With r2SCAN+rVV10, we obtain for the band of the Si-O stretch of OH bonded to Hf and Si (one mode per cell) at the reacting site after the step O-HfCl3* + H2O2 → O-HfCl2(OOH)* + HCl (earlier: HfCl4 binds at O-H and loses Cl as HCl) on α-cristobalite SiO2(101) with 4.9 single silanols per nm² (1.6 nm² cell) (remark: the product may have lower forms) an avg. bond length (stretching bonds) of 1.679 Å and a bond-projected interatomic force constant in Cartesian coordinates of 18.4 eV/Å².